{"formula": "BaSr₃Hf₂Se₈", "sg": "Pm, #6", "xc": "MACE-MPA-0+D3(BJ) (machine-learned potential)", "remark": "doubtful: the cell and its end members may not have kept one structure", "energy relative to the composition-weighted average of Ba₂HfSe₄ and Sr₂HfSe₄ in their P21/m forms [meV/atom]": 10.57}
{"formula": "BaSrHfSe₄", "sg": "Pm, #6", "xc": "DFT (r2SCAN)", "remark": "doubtful: the cell and its end members may not have kept one structure", "energy relative to the composition-weighted average of Ba₂HfSe₄ and Sr₂HfSe₄ in their P21/m forms [meV/atom]": 11.38}